{"compound": "hafnium titanate (HfTiO₄)", "space_group": "I4₁/a", "method": "GGA-PBEsol", "calculated Eg [eV]": 3.22, "experimental value": "HfTiO4 (orthorhombic, Pbcn): optical gap = 3.42 eV (film, as deposited, indirect allowed transition, XPS Hf:Ti 0.48:0.52, optical absorption)"}
{"compound": "N₂TiVW₂ (100)", "space_group": "Imm2", "system": "6.3 Å film", "method": "r2SCAN+rVV10", "calculated Eg [eV]": 0.00}